surface reaction Si2H6* → SiH3SiH2* + H* on the silicon-terminated (111) face of C54-phase TiSi2 at an initial CH3CH(CH3)O coverage of 4.4 per nm², surface cell area 1.36 nm² / optB88-vdW//rev-vdW-DF2 (remark: the same calculation in rev-vdW-DF2 missed its lab check on clean surfaces' barriers; the surface itself rearranges; the layer rearranges into a higher form than its reference, and a lower one may exist; an adsorbed state may be short-lived; the layer has a lower arrangement that the search missed; counts from the reactant's rearranged layer; the top may be too high, as its layer is in a higher form than the reactant's; the search may have missed a lower arrangement of the layer; the barrier may be far too high, as the top wasn't joined to the reactant; no saddle, as the path falls straight to the products; further bonds break past the saddle) / energy of the proposed path's top above the separately adsorbed products: 0.84 eV
transfer of one oxygen atom from O3* to the surface, leaving O2*, on Ru(0001) initially covered with 1.3 EtCp groups/nm², surface cell area 1.59 nm² / rev-vdW-DF2 (remark: this method missed its lab check on clean surfaces' barriers; an adsorbed state may be short-lived; only a state on top of the layer, and a chemisorbed one may have been missed; no saddle, as the path falls straight to the products; a reactant or product has no intact minimum; further bonds break past the saddle) / energy of the proposed path's top above the separately adsorbed products: 0.97 eV
bond-breaking step MoO2I2* → MoO2I* + I* on oxygen-precovered molybdenum (110), 10.7 O nm⁻², surface cell area 1.12 nm² / r2SCAN+rVV10//rev-vdW-DF2 (remark: the same calculation in rev-vdW-DF2 missed its lab check on clean surfaces' barriers; the layer rearranges into a higher form than its reference, and a lower one may exist; the layer has a lower arrangement that the search missed; the barrier may be far too high, as the path may not begin at the reactant's lowest pose; no saddle was found on the path) / energy of the proposed path's top above the separately adsorbed products: 1.09 eV
O3(ads) → O2(ads) + O(ads) on MeCp-covered Ir(111) (1.2 MeCp/nm²), surface cell area 1.61 nm² / rev-vdW-DF2 (remark: this method missed its lab check on clean surfaces' barriers; no saddle, as the path falls straight to the products; the top lies below the separated reactants or products) / energy of the proposed path's top above the separately adsorbed products: 2.10 eV / energy of the proposed path's top relative to the gas-phase reactant: -2.93 eV
reaction O2* → 2 O* on Al-terminated RuAl(100) precovered with 16.7 O per nm², surface cell area 1.07 nm² / optB88-vdW//rev-vdW-DF2 (remark: the same calculation in rev-vdW-DF2 missed its lab check on clean surfaces' barriers; the surface itself rearranges; the layer rearranges into a lower form than its reference; the layer has a lower arrangement that the search missed; the barrier may be too high, as the path starts above the reactants' lowest state; counts from the reactant's rearranged layer; the top may be too high, as its layer is in a higher form than the reactant's; no saddle was found on the path) / energy of the proposed path's top above the separately adsorbed products: 8.33 eV
reaction Al(CH3)3* → Al(CH3)2* + CH3* on Al/Ni-terminated NiAl(110) precovered with 8.5 CO per nm², surface cell area 0.94 nm² / RPBE//rev-vdW-DF2 (remark: the barrier may be far too high, as the top wasn't joined to the reactant; no saddle, as the path falls straight to the products) / energy of the proposed path's top above the separately adsorbed products: 0.41 eV
surface reaction Ni(CO)4(ads) → Ni(CO)3(ads) + CO(ads) on Ni/Si-terminated NiSi(111) with preadsorbed Si at a coverage of 5.2 nm⁻², surface cell area 1.16 nm² / optB88-vdW//rev-vdW-DF2 (remark: the same calculation in rev-vdW-DF2 missed its lab check on clean surfaces' barriers; the barrier may be far too high, as the top wasn't joined to the reactant; no saddle, as the path falls straight to the products) / energy of the proposed path's top above the separately adsorbed products: 1.17 eV / energy of the proposed path's top relative to the gas-phase reactant: -0.25 eV
bond-breaking step O3* → O2* + O* on chlorine-precovered rhodium (111), 4.0 Cl nm⁻², surface cell area 1.01 nm² / r2SCAN+rVV10//rev-vdW-DF2 (remark: the same calculation in rev-vdW-DF2 missed its lab check on clean surfaces' barriers; a stray imaginary mode, so a lower structure may lie near; no saddle was found on the path; the slab's lower magnetic state isn't used) / energy of the proposed path's top above the separately adsorbed products: 2.48 eV / energy of the proposed path's top relative to the gas-phase reactant: -2.75 eV
reaction CuCl* → Cu* + Cl* on Al-terminated θ-CuAl2(001) precovered with 4.1 CH3 per nm², surface cell area 1.46 nm² / r2SCAN+rVV10//rev-vdW-DF2 (remark: the same calculation in rev-vdW-DF2 missed its lab check on clean surfaces' barriers; the surface itself rearranges; an adsorbed atom has sunk below the surface; no saddle, as the path falls straight to the products) / energy of the proposed path's top above the separately adsorbed products: 0.80 eV